Formula, Space group, Case, Functional, Result
Re4S4Te3Se, R3m, +1% biaxial strain in the (0001) plane, LDA, DOS within ~0.4 eV of E_F 0.156 states/eV per atom; E(ε) − E(0) 2.196 meV per atom; avg. in-plane stress (+ = tension) 1.815 GPa
ZrMo2CN2, Imm2, -, r²SCAN+rVV10, DOS within ~0.2 eV of E_F 0.393 states/eV per atom
Mg2RhAl3, P63/mmc, -, r²SCAN+rVV10, E_form -0.5 eV/atom
chalcopyrite lithium aluminum ditelluride, -, -, r²SCAN0, calculated bandgap energy 4.0 eV